DFT results

[DFT (PBEsol)] MgCdZn8Te10 [P1], V_Zn^× (site 2 of 8), 40-site supercell (remark: doubtful: the moment doesn't fit the electron count, so bands are partly filled on this k-mesh): net spin magnetisation per cell = 1.181 Bohr magnetons, largest on-site spin moment = 0.116 Bohr magnetons
[DFT (PBEsol)] YCuS2 [P212121], N_S (site 1 of 2), 1 out of 16 (remark: doubtful): net spin magnetisation per cell = 0.434 Bohr magnetons, largest on-site spin moment = 0.058 Bohr magnetons
[DFT (r2SCAN)] 3R beta-CuCNS, Ti_Cu, 1 out of 16: net spin magnetisation per cell = 3 Bohr magnetons, largest on-site spin moment = 1.428 Bohr magnetons
[hybrid DFT (HSE06)] In4AlP4Sb [Cm], V_In^× (site 1 of 4), 30-site supercell (remark: doubtful): net spin magnetisation per cell = 1 Bohr magnetons
[r2SCAN+rVV10] Rb3MnH5 [I4/mcm], Co_Mn, 1 out of 4 (remark: not the ground state): net spin magnetisation per cell = 18 Bohr magnetons, largest on-site spin moment = 3.673 Bohr magnetons
[DFT (r2SCAN)] Ba2Sn3S8 [C2/m], As_S (site 2 of 3), 1 out of 16: net spin magnetisation per cell = 1 Bohr magnetons, largest on-site spin moment = 0.537 Bohr magnetons
[DFT (r2SCAN)] CuCd2GaS4 [Cm], neutral Cd-on-Ga antisite, 32-atom cell (remark: doubtful): net spin magnetisation per cell = 0.119 Bohr magnetons, largest on-site spin moment = 0.099 Bohr magnetons
[vdW-DF-cx] BaMoO4 [I41/amd], P_O, 1 out of 32: net spin magnetisation per cell = 1 Bohr magnetons, largest on-site spin moment = 0.676 Bohr magnetons
[DFT (r2SCAN)] Mg3V2O8 [Cmce], P substituting for O (site 1 of 3), 1 in 16: net spin magnetisation per cell = 1 Bohr magnetons, largest on-site spin moment = 0.407 Bohr magnetons
[WC] Mg2ZnSSe2 [Cmc21], As_Se, 1 out of 16: net spin magnetisation per cell = 1 Bohr magnetons, largest on-site spin moment = 0.236 Bohr magnetons
[DFT (r2SCAN)] SrBi2O4 [C2/m], Pd_Bi (site 2 of 2), doped with 25% palladium: net spin magnetisation per cell = 1 Bohr magnetons, largest on-site spin moment = 0.376 Bohr magnetons
[N12] Al2PAs [Pca21], S substituting for As, 1 in 8: net spin magnetisation per cell = 0.926 Bohr magnetons, largest on-site spin moment = 0.058 Bohr magnetons
[DFT (PBEsol)] Sc5In2AlN8 [C222], V_Sc^× (site 1 of 4), 48-site supercell (remark: doubtful): net spin magnetisation per cell = 0.189 Bohr magnetons, largest on-site spin moment = 0.026 Bohr magnetons
[TASK] NaInGe2O6 pyroxene, Na_In^×, 40-site supercell: net spin magnetisation per cell = 2 Bohr magnetons, largest on-site spin moment = 0.735 Bohr magnetons
[HSE03] Cd2ZnS2Te [P3m1], In_Cd (site 4 of 4), doped with 6.25% indium (remark: doubtful: a missing or small moment may come from starting with too little spin, or none): net spin magnetisation per cell = 0.000 Bohr magnetons, largest on-site spin moment = 0.000 Bohr magnetons
[PBEsol+SOC] ZnTe [P6422], Co_Zn, 1 out of 12 (remark: doubtful: the moment doesn't fit the electron count, so bands are partly filled on this k-mesh): net spin magnetisation per cell = 2.873 Bohr magnetons, largest on-site spin moment = 2.051 Bohr magnetons, largest absolute orbital contribution to an atom's magnetic moment = 0.214 Bohr magnetons
[DFT (PBEsol)] In2TiO5 [Cmcm], N_O (2-fold site), 1 out of 30: net spin magnetisation per cell = 1 Bohr magnetons, largest on-site spin moment = 0.549 Bohr magnetons
[hybrid DFT (HSE06)] Ge2MnSe4 [R-3m], Re substituting for Mn, 1 in 4: net spin magnetisation per cell = 13.83 Bohr magnetons, largest on-site spin moment = 4.338 Bohr magnetons
[r2SCAN+rVV10] ZnSi3O7 [Cc], V_Zn^×, 44-site supercell: net spin magnetisation per cell = 2 Bohr magnetons, largest on-site spin moment = 0.693 Bohr magnetons
[r2SCAN+rVV10] LiLa2FeO6 [R-3], Pt substituting for Li, 1 in 4 (remark: not the ground state): net spin magnetisation per cell = 15 Bohr magnetons, largest on-site spin moment = 3.188 Bohr magnetons
[DFT (PBEsol)] orthorhombic CaTiO3, Co_Ca, 1 out of 8: net spin magnetisation per cell = 3 Bohr magnetons, largest on-site spin moment = 2.289 Bohr magnetons
[DFT (PBEsol)] Na2MnSiSe4 [P-4], Mn_Na^× (site 3 of 3), 32-site supercell (remark: doubtful: the moment doesn't fit the electron count, so bands are partly filled on this k-mesh): net spin magnetisation per cell = 4.221 Bohr magnetons, largest on-site spin moment = 4.149 Bohr magnetons
[vdW-DF2] SbFeO2F2 [C2/c], Hf substituting for Sb, 1 in 6 (remark: doubtful): net spin magnetisation per cell = 0.067 Bohr magnetons, largest on-site spin moment = 3.854 Bohr magnetons
[DFT (r2SCAN)] K2BaThS4 [P2/m], Ba_i^×, 32-site supercell (remark: doubtful: the moment doesn't fit the electron count, so bands are partly filled on this k-mesh): net spin magnetisation per cell = 1.445 Bohr magnetons, largest on-site spin moment = 0.212 Bohr magnetons